First-principles data

Calculations on Na2Mn(NH2)4 in P21/c, no. 14 with r²SCAN yield a mean Bader basin volume (Na) of 8.9 Å³, a mean Bader basin volume (Mn) of 13.7 Å³, a mean Bader basin volume (N) of 18.4 Å³ and a mean Bader basin volume (H) of 4.3 Å³.
Calculations on ScZrNiZn in F-43m with r²SCAN yield a mean Bader basin volume (Sc) of 11.1 Å³, a mean Bader basin volume (Zr) of 16.0 Å³, a mean Bader basin volume (Ni) of 21.4 Å³ and a mean Bader basin volume (Zn) of 20.3 Å³.
Calculations on Ta12NbO33 in C2, no. 5 with r²SCAN yield a mean Bader basin volume (Ta) of 9.3 Å³, a mean Bader basin volume (Nb) of 10.8 Å³ and a mean Bader basin volume (O) of 15.1 Å³.
With r²SCAN, we obtain for Bi3TcO7 in P21, no. 4 a mean Bader basin volume (Bi) of 17.8 Å³, a mean Bader basin volume (Tc) of 10.1 Å³ and a mean Bader basin volume (O) of 13.5 Å³.
Calculations on C11H14N2O7S in P21, no. 4 with r2SCAN+rVV10 yield a mean Bader basin volume (C) of 7.2 Å³, a mean Bader basin volume (H) of 5.4 Å³, a mean Bader basin volume (O) of 16.8 Å³, a mean Bader basin volume (N) of 12.0 Å³ and a mean Bader basin volume (S) of 6.7 Å³.
With r²SCAN, we obtain for ZrVRh6 in P4/mmm a mean Bader basin volume (Zr) of 11.7 Å³, a mean Bader basin volume (V) of 9.1 Å³ and a mean Bader basin volume (Rh) of 15.6 Å³.
Calculations on Ta4Nb2In3C3 in C2/c, no. 15 with r²SCAN yield a mean Bader basin volume (Ta) of 14.6 Å³, a mean Bader basin volume (Nb) of 14.2 Å³, a mean Bader basin volume (In) of 22.3 Å³ and a mean Bader basin volume (C) of 11.2 Å³.
Calculations on ScNiSn3 in Cmmm, no. 65 with r²SCAN yield a mean Bader basin volume (Sc) of 14.2 Å³, a mean Bader basin volume (Ni) of 16.5 Å³ and a mean Bader basin volume (Sn) of 26.7 Å³.